compound & symmetry & observed & method & remark & result \\
\hline
tetragonal ZnAu$_2$Pd & P4/mmm, tetragonal & - & r2SCAN meta-GGA & - & formation energy -0.31 eV per atom \\
hexagonal Pd$_5$Sr & P6/mmm, hexagonal & density 9.266 g/cm³ (Cu5Ca type) & r2SCAN meta-GGA & - & density 9.24 g/cm³; energy above competing phases -12 meV/atom; cohesive energy 4.10 eV/atom; states at Fermi level 0.87 per eV per atom \\
orthorhombic Ga$_3$ErCa$_2$ & Cmcm, orthorhombic & - & r2SCAN meta-GGA & - & density 5.10 g/cm³; energy above competing phases 24 meV/atom; states at Fermi level 0.53 per eV per atom \\
cubic TlNbO$_3$ (thallium niobate) & Fd$\bar{3}$m, cubic & - & r²SCAN, averaged at 300 K & - & mean hole mass 1.07 mₑ \\
monoclinic LaAs$_2$ (lanthanum diarsenide) & Cc, monoclinic & - & r²SCAN+rVV10 & - & theoretical band gap 0.79 eV \\
hexagonal CaNaSb & P6$_3$/mmc, hexagonal & - & r²SCAN+rVV10 & without LO-TO splitting & highest zone-center phonon 205 cm⁻¹ \\
cubic NiMgAs & F$\bar{4}$3m, cubic & - & r2SCAN meta-GGA & - & phonon-limited resistivity at 300 K 16.1 μΩ cm \\
tetragonal ZnBa$_2$N$_2$ & I4/mmm, tetragonal & - & DD-r²SCANH with spin-orbit coupling & - & theoretical band gap 1.47 eV \\